HSE03 gives a (11-20) film of LiSn3BiTe5 (about 9 Å thick (on the ordered crystal's own axes), with Ge for the outermost Sn) an electron affinity of 4.01 eV.
DD-RSH-CAM predicts that a Sb-on-Pb substitution in HPb2PF10 (space group #2) (1/4 substitution) (remark: doubtful) has a theoretical widest gap near the Fermi level of 4.502 eV.
r²SCAN gives the (101) surface of Zr5Mo (space group P4/mmm) (9.5 Å film) a work function of 3.34 eV.
PBEsol gives Y4InS3 (space group I4/mmm) a density of states within about 0.4 eV of the Fermi level of 0.299 states/eV per atom, a shear modulus (Hill average) of 47.79 GPa, a Young's modulus (Hill average) of 120.1 GPa, an elastic constant C11 of 197.7 GPa, an elastic constant C12 of 25.42 GPa and an elastic constant C13 of 20.87 GPa.
LDA predicts that Al7Ni5Pt2 (space group #10) (remark: doubtful: it includes the strain energy of another functional's geometry) has a formation energy of -0.76 eV per atom.
HSE06 predicts that a Si-on-Al substitution in Al2In3P5 (space group #12) (1/6 substitution) (remark: doubtful: the cells may differ in a second way, such as a distortion that only some of them made, so their differences needn't come from the stated change) has a density of states within about 0.4 eV of the Fermi level of 0.175 states/eV per atom.
HSE06 gives the (100) surface plane of ZnCdS2 (space group #115) (5.9 Å thick layer) an ionization potential of 6.46 eV.
r²SCAN predicts that Zr6Sc2SO (space group #225) has a density of 5.414 g/cm³, a mean distance to the nearest neighbour of 2.474 Å, a lattice constant a of 9.438 Å, a mean distance from O to its 6 nearest neighbours of 2.223 Å and a mean distance from S to its 6 nearest neighbours of 2.496 Å.